First-principles data

formula; symmetry; functional; remark; result
CaNbSi2O7; C2; r2SCAN and HSE06; signs depend on the cell's orientation; "piezoelectric matrix element e34 (stress-charge form) -0.53 C m⁻²; piezoelectric matrix element e36 (stress-charge form) 0.07 C m⁻²"
BaPdTe; I41md; r2SCAN+rVV10 and r2SCAN; signs depend on the cell's orientation; "piezoelectric matrix element e15 (stress-charge form) 0.25 C m⁻²; piezoelectric matrix element e31 (stress-charge form) 0.16 C m⁻²; piezoelectric matrix element e33 (stress-charge form) -0.42 C m⁻²"
NiS3O9; Cc; r2SCAN+U and HSE06; signs depend on the cell's orientation; "piezoelectric matrix element e11 (stress-charge form) 0.17 C m⁻²; piezoelectric matrix element e12 (stress-charge form) 0.00 C m⁻²; piezoelectric matrix element e13 (stress-charge form) -0.10 C m⁻²; piezoelectric matrix element e15 (stress-charge form) 0.05 C m⁻²; piezoelectric matrix element e24 (stress-charge form) -0.05 C m⁻²; piezoelectric matrix element e26 (stress-charge form) 0.02 C m⁻²"
MgGaAlO4; P4122; r²SCAN; signs depend on the cell's orientation; piezoelectric matrix element e14 (stress-charge form) 0.00 C m⁻²
NbSeO5; P1; r2SCAN+rVV10 and r2SCAN; signs depend on the cell's orientation; "piezoelectric matrix element e31 (stress-charge form) 0.37 C m⁻²; piezoelectric matrix element e32 (stress-charge form) -0.14 C m⁻²; piezoelectric matrix element e33 (stress-charge form) 1.68 C m⁻²; piezoelectric matrix element e34 (stress-charge form) 0.61 C m⁻²; piezoelectric matrix element e35 (stress-charge form) 0.91 C m⁻²; piezoelectric matrix element e36 (stress-charge form) 0.37 C m⁻²"
BiWSbO6; C2; r²SCAN; signs depend on the cell's orientation; "piezoelectric matrix element e34 (stress-charge form) -2.73 C m⁻²; piezoelectric matrix element e36 (stress-charge form) 0.12 C m⁻²"
La5GaSe8; I-4; r2SCAN+rVV10 and r2SCAN; signs depend on the cell's orientation; "piezoelectric matrix element e14 (stress-charge form) -0.43 C m⁻²; piezoelectric matrix element e15 (stress-charge form) -0.66 C m⁻²; piezoelectric matrix element e31 (stress-charge form) -0.10 C m⁻²; piezoelectric matrix element e36 (stress-charge form) -0.37 C m⁻²"
MgGeP2; I-42d; r²SCAN; signs depend on the cell's orientation; "piezoelectric matrix element e14 (stress-charge form) 0.11 C m⁻²; piezoelectric matrix element e36 (stress-charge form) 0.19 C m⁻²"
CaVSi2O7; C2; r2SCAN+U and HSE06; signs depend on the cell's orientation; "piezoelectric matrix element e14 (stress-charge form) 0.77 C m⁻²; piezoelectric matrix element e16 (stress-charge form) 0.34 C m⁻²; piezoelectric matrix element e21 (stress-charge form) -0.15 C m⁻²; piezoelectric matrix element e22 (stress-charge form) -0.26 C m⁻²; piezoelectric matrix element e23 (stress-charge form) -0.47 C m⁻²; piezoelectric matrix element e25 (stress-charge form) 0.19 C m⁻²"
Cu4Ga3AlSe8; P1; r²SCAN; signs depend on the cell's orientation; "piezoelectric matrix element e11 (stress-charge form) 0.00 C m⁻²; piezoelectric matrix element e12 (stress-charge form) 0.00 C m⁻²; piezoelectric matrix element e13 (stress-charge form) 0.00 C m⁻²; piezoelectric matrix element e14 (stress-charge form) 0.00 C m⁻²; piezoelectric matrix element e15 (stress-charge form) 0.01 C m⁻²; piezoelectric matrix element e16 (stress-charge form) -0.01 C m⁻²"
Cu2HgSiS4; I-42m; r²SCAN; signs depend on the cell's orientation; "piezoelectric matrix element e14 (stress-charge form) -0.59 C m⁻²; piezoelectric matrix element e36 (stress-charge form) -0.05 C m⁻²"
RuAsP; Pmn21; r²SCAN; signs depend on the cell's orientation; "piezoelectric matrix element e15 (stress-charge form) -0.11 C m⁻²; piezoelectric matrix element e24 (stress-charge form) 0.00 C m⁻²; piezoelectric matrix element e31 (stress-charge form) -0.15 C m⁻²; piezoelectric matrix element e32 (stress-charge form) -0.15 C m⁻²; piezoelectric matrix element e33 (stress-charge form) 0.02 C m⁻²"
gallium metaphosphate; Cc; r²SCAN; signs depend on the cell's orientation; "piezoelectric matrix element e11 (stress-charge form) 0.08 C m⁻²; piezoelectric matrix element e12 (stress-charge form) 0.13 C m⁻²; piezoelectric matrix element e13 (stress-charge form) 0.09 C m⁻²; piezoelectric matrix element e15 (stress-charge form) 0.03 C m⁻²; piezoelectric matrix element e24 (stress-charge form) -0.07 C m⁻²; piezoelectric matrix element e26 (stress-charge form) 0.03 C m⁻²"
C12H24Br2CaN6O7; C2; r2SCAN+rVV10 and r2SCAN; signs depend on the cell's orientation; "piezoelectric matrix element e14 (stress-charge form) 0.02 C m⁻²; piezoelectric matrix element e16 (stress-charge form) 0.01 C m⁻²; piezoelectric matrix element e21 (stress-charge form) 0.13 C m⁻²; piezoelectric matrix element e22 (stress-charge form) 0.15 C m⁻²; piezoelectric matrix element e23 (stress-charge form) -0.10 C m⁻²; piezoelectric matrix element e25 (stress-charge form) -0.07 C m⁻²"
Se2S; P21; r2SCAN+rVV10 and r2SCAN; signs depend on the cell's orientation; "piezoelectric matrix element e34 (stress-charge form) 0.06 C m⁻²; piezoelectric matrix element e36 (stress-charge form) 0.05 C m⁻²"
In2AlCrO6; R3; r2SCAN+U and HSE06; signs depend on the cell's orientation; "piezoelectric matrix element e11 (stress-charge form) 0.06 C m⁻²; piezoelectric matrix element e14 (stress-charge form) 0.00 C m⁻²; piezoelectric matrix element e15 (stress-charge form) 0.17 C m⁻²; piezoelectric matrix element e22 (stress-charge form) -0.11 C m⁻²; piezoelectric matrix element e31 (stress-charge form) 0.40 C m⁻²; piezoelectric matrix element e33 (stress-charge form) 2.05 C m⁻²"
MgBe2S3; Cc; r²SCAN; signs depend on the cell's orientation; "piezoelectric matrix element e11 (stress-charge form) 0.03 C m⁻²; piezoelectric matrix element e12 (stress-charge form) -0.12 C m⁻²; piezoelectric matrix element e13 (stress-charge form) 0.05 C m⁻²; piezoelectric matrix element e15 (stress-charge form) 0.00 C m⁻²; piezoelectric matrix element e24 (stress-charge form) -0.03 C m⁻²; piezoelectric matrix element e26 (stress-charge form) -0.07 C m⁻²"
Cu2Ga2Se3S; C2; r²SCAN; signs depend on the cell's orientation; "piezoelectric matrix element e14 (stress-charge form) -0.03 C m⁻²; piezoelectric matrix element e16 (stress-charge form) 0.01 C m⁻²; piezoelectric matrix element e21 (stress-charge form) 0.06 C m⁻²; piezoelectric matrix element e22 (stress-charge form) 0.05 C m⁻²; piezoelectric matrix element e23 (stress-charge form) 0.06 C m⁻²; piezoelectric matrix element e25 (stress-charge form) -0.02 C m⁻²"
SeF; P1; r2SCAN+rVV10 and r2SCAN; signs depend on the cell's orientation; "piezoelectric matrix element e11 (stress-charge form) -0.13 C m⁻²; piezoelectric matrix element e12 (stress-charge form) 0.01 C m⁻²; piezoelectric matrix element e13 (stress-charge form) 0.07 C m⁻²; piezoelectric matrix element e14 (stress-charge form) 0.02 C m⁻²; piezoelectric matrix element e15 (stress-charge form) -0.16 C m⁻²; piezoelectric matrix element e16 (stress-charge form) -0.02 C m⁻²"
Cu2GaBS4; I-4; r²SCAN; signs depend on the cell's orientation; "piezoelectric matrix element e14 (stress-charge form) -0.10 C m⁻²; piezoelectric matrix element e15 (stress-charge form) -0.01 C m⁻²; piezoelectric matrix element e31 (stress-charge form) -0.09 C m⁻²; piezoelectric matrix element e36 (stress-charge form) 0.00 C m⁻²"
Bi2O2(SO3); P1; r²SCAN; signs depend on the cell's orientation; "piezoelectric matrix element e31 (stress-charge form) -0.46 C m⁻²; piezoelectric matrix element e32 (stress-charge form) 0.57 C m⁻²; piezoelectric matrix element e33 (stress-charge form) -1.07 C m⁻²; piezoelectric matrix element e34 (stress-charge form) 0.56 C m⁻²; piezoelectric matrix element e35 (stress-charge form) -0.55 C m⁻²; piezoelectric matrix element e36 (stress-charge form) 0.12 C m⁻²"
K3AsS3; P213; r2SCAN+rVV10 and r2SCAN; signs depend on the cell's orientation; piezoelectric matrix element e14 (stress-charge form) 0.01 C m⁻²
Sc2Ti4O9; Cc; r2SCAN+U and HSE06; signs depend on the cell's orientation; "piezoelectric matrix element e31 (stress-charge form) -0.22 C m⁻²; piezoelectric matrix element e32 (stress-charge form) 0.13 C m⁻²; piezoelectric matrix element e33 (stress-charge form) 0.17 C m⁻²; piezoelectric matrix element e35 (stress-charge form) 0.06 C m⁻²"
ordered Hg0.125Cd0.875Te; F-43m; r2SCAN+rVV10 and r2SCAN; signs depend on the cell's orientation; piezoelectric matrix element e14 (stress-charge form) -0.09 C m⁻²